Computed values

## SnGa2CdP4 (space group I-4, #82)
r2SCAN meta-GGA results
net spin moment: 0.00 μ_B/atom

## GeN (space group Cmc21)
r2SCAN meta-GGA results
net spin moment: 0.00 μ_B/atom

## GeTa2O7 (space group Pnna, #52)
r2SCAN+rVV10 results
net spin moment: 0.00 μ_B/atom

## NaSrAuHgAs2 (space group P21/m)
r2SCAN+rVV10 results
net spin moment: 0.00 μ_B/atom

## SnNa2TeO6 (space group P21/c, #14)
r2SCAN meta-GGA results
net spin moment: 0.00 μ_B/atom

## RuInSrO5 (space group Fddd, #70)
r2SCAN meta-GGA results
net spin moment: 0.00 μ_B/atom

## MoCu4O5 (space group P21, #4)
r2SCAN meta-GGA results
net spin moment: 0.00 μ_B/atom

## Ni3V5Hf2 (space group Pmma, #51)
r2SCAN meta-GGA results
net spin moment: 0.01 μ_B/atom

## FeLa2S4 (space group P-1, #2)
r2SCAN+rVV10 results
net spin moment: 0.00 μ_B/atom

## Ga5BaSi3 (space group Pmm2, #25)
r2SCAN meta-GGA results
net spin moment: 0.00 μ_B/atom

## Nb5Ru4B (space group P-1)
r2SCAN meta-GGA results
net spin moment: 0.00 μ_B/atom

## SnSF2 (space group P-6m2)
r2SCAN+rVV10 results
net spin moment: 0.00 μ_B/atom

## Y2Sr3Si3 (space group P4/mbm, #127)
r2SCAN meta-GGA results
remark: the magnetic order is undecided
net spin moment: 0.12 μ_B/atom

## AgMn5As2 (space group Pmmn, #59)
r2SCAN+rVV10 results
net spin moment: 0.11 μ_B/atom

## Mo2SnO6 (space group P21/c, #14)
r2SCAN+U+rVV10 results
remark: the magnetic order is undecided
net spin moment: 0.44 μ_B/atom

## Cs2NiFeO4 (space group P21/c)
r2SCAN+U results
net spin moment: 0.00 μ_B/atom

## filled skutterudite Fe4SrSb12
r2SCAN meta-GGA results
net spin moment: 0.00 μ_B/atom

## Ti6Ge (space group Cmcm)
r2SCAN meta-GGA results
net spin moment: 0.00 μ_B/atom

## CuO (space group C2/c)
r2SCAN+U+rVV10 results
net spin moment: 0.00 μ_B/atom

## CrBi2S4 (space group Pnma, #62)
r2SCAN+rVV10 results
remark: the magnetic order is undecided
net spin moment: 0.44 μ_B/atom

## AlHfBa (space group P4/nmm, #129)
r2SCAN meta-GGA results
net spin moment: 0.00 μ_B/atom

## Ra3SrSi2O8 (space group P-3m1)
r2SCAN meta-GGA results
net spin moment: 0.00 μ_B/atom

## Nb5Si3 (space group I4/mcm, #140)
r2SCAN meta-GGA results
net spin moment: 0.00 μ_B/atom

## Ag3BaP (space group P3, #143)
r2SCAN meta-GGA results
net spin moment: 0.00 μ_B/atom